Simulation summary

Crystal, Symmetry, Method, "Absorption cross section per particle volume (C_abs/V) for a small sphere immersed in water, 400 to 700 nm [μm²/μm³]", "Absorption cross section per particle volume (C_abs/V) for a small sphere immersed in water, 700 to 1350 nm [μm²/μm³]"
Au1 Bi8 Pt2, C2/m, r2SCAN+rVV10, 13, 2.7
Mg4 Rh1, I4/m, DFT (r2SCAN), 12, 5.7
ScCu8Zn4, I4/mmm, DFT (r2SCAN), 19, 2.6
Ge1 Sb3 Zr5, P63/mcm, DFT (r2SCAN), 16, 4.3
Ga2 Sr2 Zn1, C2/m, DFT (r2SCAN), 19, 6.4
Pd4Au3, Immm, DFT (r2SCAN), 20, 4.3
Hg2TlBr, Cmcm, r2SCAN+rVV10, 9.1, 0.59
LaPt4Al6, P-6m2, DFT (r2SCAN), 20, 5.3